Benchmark for Be17Zr2 (R-3m)

Lattice constant c
- expt.: 10.997 Å (Th2Zn17 type)
- expt.: 11.015 Å (Nb2Be17 type)
- calculated, r2SCAN meta-GGA: 10.97 Å

Young's modulus
- expt.: 310 GPa (266 K)
- calculated, r2SCAN meta-GGA: 327 GPa
- calculated, r2SCAN+rVV10: 329 GPa

Density
- expt.: 3.08 g/cm³ (X-ray)
- expt.: 3.081 g/cm³ (X-ray density)
- expt.: 3.15 g/cm³ (powder, pycnometry)
- expt.: 3.1 g/cm³
- calculated, r2SCAN meta-GGA: 3.12 g/cm³
- calculated, r2SCAN+rVV10: 3.13 g/cm³